{"compound": "TlBiI4O12", "space_group": "Cc", "method": "r2SCAN+rVV10", "lowest optical vibration at Γ [cm⁻¹]": 29, "highest vibration at Γ, with the longitudinal shift [cm⁻¹]": 809, "least principal static permittivity": 21.01}
{"compound": "Cs2NaSc3Hf2S10", "space_group": "Cm", "method": "r2SCAN+rVV10", "lowest optical vibration at Γ [cm⁻¹]": 43, "highest vibration at Γ, with the longitudinal shift [cm⁻¹]": 370}
{"compound": "platinum silicide Pt8Si", "space_group": "Cmmm", "method": "r2SCAN", "lowest optical vibration at Γ [cm⁻¹]": 48, "highest vibration at Γ, without the longitudinal shift [cm⁻¹]": 388}
{"compound": "alpha-GeS", "method": "r2SCAN+rVV10", "lowest optical vibration at Γ [cm⁻¹]": 44, "highest vibration at Γ, with the longitudinal shift [cm⁻¹]": 338}
{"compound": "Te3O5F2", "space_group": "P2_1", "method": "r2SCAN+rVV10", "lowest optical vibration at Γ [cm⁻¹]": 48, "highest vibration at Γ, with the longitudinal shift [cm⁻¹]": 820, "least principal static permittivity": 15.38}
{"compound": "potassium beryllium antimonide K4BeSb2", "space_group": "R-3m", "method": "r2SCAN+rVV10", "lowest optical vibration at Γ [cm⁻¹]": 28, "highest vibration at Γ, with the longitudinal shift [cm⁻¹]": 736}
{"compound": "lithium lead telluride Li2Pb2Te3", "space_group": "R-3m", "method": "r2SCAN+rVV10", "lowest optical vibration at Γ [cm⁻¹]": 41, "highest vibration at Γ, with the longitudinal shift [cm⁻¹]": 333}
{"compound": "Li2Si6O13", "space_group": "C2", "method": "r2SCAN+rVV10", "lowest optical vibration at Γ [cm⁻¹]": 52, "highest vibration at Γ, with the longitudinal shift [cm⁻¹]": 1245}
{"compound": "SbOI", "space_group": "Pnma", "method": "r2SCAN+rVV10", "lowest optical vibration at Γ [cm⁻¹]": 23, "highest vibration at Γ, with the longitudinal shift [cm⁻¹]": 626}
{"compound": "In4LuP5S20", "space_group": "C2", "method": "r2SCAN+rVV10", "lowest optical vibration at Γ [cm⁻¹]": 52, "highest vibration at Γ, with the longitudinal shift [cm⁻¹]": 599, "mean frequency of the polar vibrations [cm⁻¹]": 112}
{"compound": "Y2Te5O13", "space_group": "P-1", "method": "r2SCAN+rVV10", "lowest optical vibration at Γ [cm⁻¹]": 54, "highest vibration at Γ, with the longitudinal shift [cm⁻¹]": 845, "least principal static permittivity": 11.43}
{"compound": "rubidium potassium scandium chloride Rb2KScCl6", "space_group": "Fm-3m", "method": "r2SCAN+rVV10", "lowest optical vibration at Γ [cm⁻¹]": -56, "highest vibration at Γ, with the longitudinal shift [cm⁻¹]": 367}
{"compound": "Na2K2Se3S3", "space_group": "P1", "method": "r2SCAN+rVV10", "lowest optical vibration at Γ [cm⁻¹]": 54, "highest vibration at Γ, with the longitudinal shift [cm⁻¹]": 379}
{"compound": "rubidium lithium lead telluride RbLiPb2Te3", "space_group": "R3m", "method": "r2SCAN+rVV10", "lowest optical vibration at Γ [cm⁻¹]": 35, "highest vibration at Γ, with the longitudinal shift [cm⁻¹]": 348}
{"compound": "orthorhombic Sb2S3", "method": "r2SCAN+rVV10", "lowest optical vibration at Γ [cm⁻¹]": -17, "highest vibration at Γ, with the longitudinal shift [cm⁻¹]": 335}
{"compound": "Cs2Te3", "space_group": "Cmc21", "method": "r2SCAN+rVV10", "lowest optical vibration at Γ [cm⁻¹]": 27, "highest vibration at Γ, with the longitudinal shift [cm⁻¹]": 167}
{"compound": "BiBr2F", "space_group": "Immm", "method": "r2SCAN+rVV10", "lowest optical vibration at Γ [cm⁻¹]": 33, "highest vibration at Γ, with the longitudinal shift [cm⁻¹]": 396}
{"compound": "PI3", "space_group": "P63", "method": "r2SCAN+rVV10", "lowest optical vibration at Γ [cm⁻¹]": 32, "highest vibration at Γ, with the longitudinal shift [cm⁻¹]": 321, "mean frequency of the polar vibrations [cm⁻¹]": 128}
{"compound": "sodium lithium iodide NaLiI2", "space_group": "Pmc2_1", "method": "r2SCAN+rVV10", "lowest optical vibration at Γ [cm⁻¹]": 19, "highest vibration at Γ, with the longitudinal shift [cm⁻¹]": 323, "mean frequency of the polar vibrations [cm⁻¹]": 135}
{"compound": "tin iodide SnI2", "space_group": "Pnma", "method": "r2SCAN+rVV10", "lowest optical vibration at Γ [cm⁻¹]": 17, "highest vibration at Γ, without the longitudinal shift [cm⁻¹]": 149}
{"compound": "TlICl", "space_group": "I4/mmm", "method": "r2SCAN+rVV10", "lowest optical vibration at Γ [cm⁻¹]": 24, "highest vibration at Γ, with the longitudinal shift [cm⁻¹]": 191}
{"compound": "Na3VO4", "space_group": "Pmn21", "method": "r2SCAN+rVV10", "lowest optical vibration at Γ [cm⁻¹]": 88, "highest vibration at Γ, with the longitudinal shift [cm⁻¹]": 908}
{"compound": "Zn2P2S6", "space_group": "C2/m", "method": "r2SCAN+D4", "lowest optical vibration at Γ [cm⁻¹]": 56, "highest vibration at Γ, with the longitudinal shift [cm⁻¹]": 602, "least principal static permittivity": 4.87}
{"compound": "rubidium indium gallium phosphide RbIn2Ga2P2", "space_group": "Immm", "method": "PBEsol", "lowest optical vibration at Γ [cm⁻¹]": 27, "highest vibration at Γ, without the longitudinal shift [cm⁻¹]": 355, "frequency of Rb in step with its own copies [cm⁻¹]": 38}